Formula, Symmetry, System, Method, Remark, Result, experiment
Fe3Ni5, P4/mmm, -, MS2, -, average DOS within approximately ±0.2 eV of the Fermi level 0.605 states/eV per atom; spin polarization near EF -52.02 %; highest spin moment of any atom 2.808 Bohr magnetons, -
Fe10CoNi, P-1, -, r2SCAN, -, cell parameter a 4.740 Å; unit cell dimension b 5.694 Å; lattice constant c 6.211 Å; crystallographic density Dx 8.080 g/cm³; mean nearest-neighbour distance 2.455 Å, -
Y3NbO7, Pnma, on the lattice of La3NbO7, mBEEF, -, theoretical band gap 3.31 eV, -
Ag8Cu, C2/m, -, MS-B86bl, -, theoretical band gap 0.00 eV, -
Si9C7, P3m1, at 2 GPa, GFN1-xTB (tight binding), -, average DOS within approximately ±0.4 eV of the Fermi level 0.176 states/eV per atom, -
AgSbS16F6, C2/c, at 1.5 GPa, rVV10, -, theoretical band gap 2.16 eV, -
HfTiRhCu3, P4mm, -, LDA, -, average DOS within approximately ±0.2 eV of the Fermi level 0.655 states/eV per atom; highest spin moment of any atom 0.000 Bohr magnetons, -
K2TlPO4, Imm2, +1.5% biaxial strain in the (001) plane, r2SCAN, -, strain energy 1.399 meV atom⁻¹; half-trace of the in-plane stress tensor (compression negative) 1.106 GPa, -
SrRh2SiGe, Cm, -, r2SCAN, -, volume per atom 18.6 Å3/atom, -
IrCo3, Imm2, -, PBEsol, -, volume per atom 11.5 Å3/atom, -
ScTi3P2, I4mm, -, MS-PBEl, -, theoretical band gap 0.00 eV, -
Hf2RuPdP2, Ama2, -, HSE06, -, E − E(I-42d ordering) 5.178 meV atom⁻¹, -
Pb2Hg2SSe3, R3m, -, r2SCAN, -, volume per atom 32.9 Å3/atom, -
21R-silicon carbide, -, +2.25% shear strain between [1-100] and [0001], PBEsol, -, theoretical band gap 1.62 eV, "unstrained SiC (21R, R3m): band gap = 2.86 eV (4.2 K, indirect, exciton gap (exciton binding energy not added))"
NbCoNiCu, Pmmm, -, PBEsol, -, average DOS within approximately ±0.2 eV of the Fermi level 1.272 states/eV per atom; Fermi-surface average of vF 2.115 10⁵ m/s; VRH shear modulus G 54.02 GPa; E_VRH 149.8 GPa; Hill-averaged Poisson ratio 0.386; longitudinal sound velocity vl (polycrystalline) 5.580 km/s, -
V2ZrTiSi4, Pm, -, WC, doubtful: it includes the strain energy of another functional's geometry, formation enthalpy -0.60 eV/atom, -